Simulation summary

With a relaxation time of 10 fs in r²SCAN with spin-orbit coupling, we obtain for KSe [Immm] (temperature: 600, doping: 21) a peak power factor with electrons at 600 K for 10 fs of 55.9 μW/(cm K²) and a peak power factor with holes at 600 K for 10 fs of 13.8 μW/(cm K²).
With a relaxation time of 10 fs in r²SCAN with spin-orbit coupling, we obtain for sulvanite-type copper tantalum selenide (temperature: 600, doping: 20) a peak power factor with electrons at 600 K for 10 fs of 30.8 μW/(cm K²) and a peak power factor with holes at 600 K for 10 fs of 36.4 μW/(cm K²).
With a relaxation time of 10 fs in r²SCAN with spin-orbit coupling, we obtain for K2HCl [P4/mmm] (temperature: 600, doping: 21) a peak power factor with electrons at 600 K for 10 fs of 29.3 μW/(cm K²) and a peak power factor with holes at 600 K for 10 fs of 28.8 μW/(cm K²).
Calculations on RbKCu2H4 [P2/c] with Boltzmann transport at a constant relaxation time (r²SCAN's bands fitted to HSE06's, with spin-orbit coupling) yield a peak power factor with electrons at 600 K for 10 fs of 16.6 μW/(cm K²), a peak power factor with electrons at 600 K for 10 fs along the best axis of 26.6 μW/(cm K²), a peak power factor with holes at 600 K for 10 fs of 38.0 μW/(cm K²), a peak power factor with holes at 600 K for 10 fs along the best axis of 106.7 μW/(cm K²), a conductivity mass with 10²¹ electrons per cm³ at 600 K of 0.56 mₑ and a Seebeck coefficient with 10²¹ electrons per cm³ at 600 K from the bands alone of -38 μV/K.
Calculations on ScSeCl [P3m1] (temperature: 600, doping: 21) with a relaxation time of 10 fs in r²SCAN with spin-orbit coupling yield a peak power factor with electrons at 600 K for 10 fs of 69.6 μW/(cm K²) and a peak power factor with holes at 600 K for 10 fs of 23.0 μW/(cm K²).
With a relaxation time of 10 fs in r²SCAN with spin-orbit coupling, we obtain for NiHfS2 [P6_3mc] (temperature: 600, doping: 21) a peak power factor with electrons at 600 K for 10 fs of 65.0 μW/(cm K²) and a peak power factor with holes at 600 K for 10 fs of 11.5 μW/(cm K²).
With r²SCAN with spin-orbit coupling, we obtain for magnesium dioxide (MgO2) [Pnnm] (temperature: 600, doping: 21) a peak power factor with electrons at 600 K for 10 fs of 27.2 μW/(cm K²), a peak power factor with electrons at 600 K for 10 fs along the best axis of 38.5 μW/(cm K²), a conductivity mass with 10²¹ holes per cm³ at 600 K of 3.98 mₑ, a peak power factor with holes at 600 K for 10 fs of 56.7 μW/(cm K²) and a peak power factor with holes at 600 K for 10 fs along the best axis of 117.9 μW/(cm K²).
Calculations on chalcopyrite CuBSe2 (temperature: 600, doping: 20) with a relaxation time of 10 fs in r²SCAN with spin-orbit coupling yield a peak power factor with electrons at 600 K for 10 fs of 37.0 μW/(cm K²) and a peak power factor with holes at 600 K for 10 fs of 37.9 μW/(cm K²).
Calculations on Rb3Au3P2 [R-3m] (temperature: 600, doping: 19) with a relaxation time of 10 fs in PBEsol yield a peak power factor with electrons at 600 K for 10 fs of 41.5 μW/(cm K²) and a peak power factor with holes at 600 K for 10 fs of 31.1 μW/(cm K²).
Calculations on diyttrium trichloride (Y2Cl3) [C2/m] with Boltzmann transport at a constant relaxation time (r²SCAN's bands fitted to HSE06's, with spin-orbit coupling) yield a peak power factor with electrons at 600 K for 10 fs of 27.3 μW/(cm K²), a peak power factor with electrons at 600 K for 10 fs along the best axis of 69.7 μW/(cm K²), a peak power factor with holes at 600 K for 10 fs of 10.7 μW/(cm K²), a peak power factor with holes at 600 K for 10 fs along the best axis of 20.4 μW/(cm K²), a conductivity mass with 10²⁰ electrons per cm³ at 600 K of 2.23 mₑ and a Seebeck coefficient with 10²⁰ electrons per cm³ at 600 K from the bands alone of -339 μV/K.
Calculations on Tl2PdBr2Cl2 [Cmmm] with a relaxation time of 10 fs in r²SCAN with spin-orbit coupling yield a peak power factor with electrons at 600 K for 10 fs of 16.0 μW/(cm K²) and a peak power factor with holes at 600 K for 10 fs of 7.8 μW/(cm K²).
With Boltzmann transport at a constant relaxation time (r²SCAN's bands fitted to HSE06's, with spin-orbit coupling), we obtain for Li2PdH4 [I4/mmm] a peak power factor with electrons at 600 K for 10 fs of 14.5 μW/(cm K²), a peak power factor with electrons at 600 K for 10 fs along the best axis of 16.8 μW/(cm K²), a peak power factor with holes at 600 K for 10 fs of 44.4 μW/(cm K²), a peak power factor with holes at 600 K for 10 fs along the best axis of 79.8 μW/(cm K²), a conductivity mass with 10²¹ holes per cm³ at 600 K of 1.48 mₑ and a Seebeck coefficient with 10²¹ holes per cm³ at 600 K from the bands alone of 153 μV/K.
Calculations on vacancy-ordered double perovskite K2PdCl6 [Fm-3m] (temperature: 600, doping: 21) with a relaxation time of 10 fs in r²SCAN with spin-orbit coupling yield a peak power factor with electrons at 600 K for 10 fs of 22.9 μW/(cm K²) and a peak power factor with holes at 600 K for 10 fs of 47.5 μW/(cm K²).
Calculations on SrMg3Sb2H2 [P-3m1] (temperature: 600, doping: 20) with a relaxation time of 10 fs in r²SCAN with spin-orbit coupling yield a peak power factor with electrons at 600 K for 10 fs of 40.7 μW/(cm K²) and a peak power factor with holes at 600 K for 10 fs of 29.9 μW/(cm K²).
Calculations on PtUO4 [Immm] (temperature: 600, doping: 20) with a relaxation time of 10 fs in r²SCAN with spin-orbit coupling yield a peak power factor with electrons at 600 K for 10 fs of 13.4 μW/(cm K²) and a peak power factor with holes at 600 K for 10 fs of 35.7 μW/(cm K²).
With a relaxation time of 10 fs in r²SCAN with spin-orbit coupling, we obtain for SrBeAsH [P3m1] (temperature: 600, doping: 20) a peak power factor with electrons at 600 K for 10 fs of 41.3 μW/(cm K²) and a peak power factor with holes at 600 K for 10 fs of 13.7 μW/(cm K²).
Calculations on NaCdSb [Pnma] (temperature: 600, doping: 20) with a relaxation time of 10 fs in r²SCAN with spin-orbit coupling yield a peak power factor with electrons at 600 K for 10 fs of 17.8 μW/(cm K²) and a peak power factor with holes at 600 K for 10 fs of 13.2 μW/(cm K²).
With a relaxation time of 10 fs in r²SCAN with spin-orbit coupling, we obtain for Li3CuTiSe4 [P-42m] (temperature: 600, doping: 21) a peak power factor with electrons at 600 K for 10 fs of 18.9 μW/(cm K²) and a peak power factor with holes at 600 K for 10 fs of 23.6 μW/(cm K²).
Calculations on CaSiH6 [R-3m] (temperature: 600, doping: 21) with a relaxation time of 10 fs in r²SCAN with spin-orbit coupling yield a peak power factor with electrons at 600 K for 10 fs of 7.5 μW/(cm K²) and a peak power factor with holes at 600 K for 10 fs of 69.2 μW/(cm K²).
Calculations on palladium(IV) oxide (PdO2) [Pnnm] (temperature: 600, doping: 21) with r²SCAN with spin-orbit coupling yield a peak power factor with electrons at 600 K for 10 fs of 65.6 μW/(cm K²), a peak power factor with electrons at 600 K for 10 fs along the best axis of 78.4 μW/(cm K²), a conductivity mass with 10²¹ holes per cm³ at 600 K of 2.57 mₑ, a peak power factor with holes at 600 K for 10 fs of 72.7 μW/(cm K²) and a peak power factor with holes at 600 K for 10 fs along the best axis of 111.1 μW/(cm K²).
Calculations on thallium chloroplatinate (Tl2PtCl6) [Fm-3m] (temperature: 600, doping: 21) with a relaxation time of 10 fs in r²SCAN with spin-orbit coupling yield a peak power factor with electrons at 600 K for 10 fs of 23.5 μW/(cm K²) and a peak power factor with holes at 600 K for 10 fs of 40.6 μW/(cm K²).